Computed values

We ran DFT-r2SCAN on the (021) facet of Ga3Pt4La2 (space group Cmce, no. 64) and found that its specific surface energy is 1.11 J m-2.